| Formula | Case | Theory | Shortest bond from adsorbate Rh to surface Al [Å] | Rh-C bond length within the adsorbate [Å] | C-H bond length within the adsorbate [Å] | C-C bond length within the adsorbate [Å] |
|---|---|---|---|---|---|---|
| Rh(C2H4) adsorbed on Al/Rh-terminated RhAl(110) precovered with 11.9 Al per nm² | 1.01 nm² cell | rev-vdW-DF2 | 2.65 | 2.25 | 1.09 | 1.40 |